First-principles data

DFT-r2SCAN predicts that germanium at the Σ3 (112)[1-10] symmetric tilt grain boundary in fcc rhodium (substituting on the most compressed Rh site, one solute atom per 0.71 nm²) (remark: this method missed its lab check) has an impurity segregation energy with respect to the substitutional position in bulk Rh (negative = attractive) of 0.07 eV.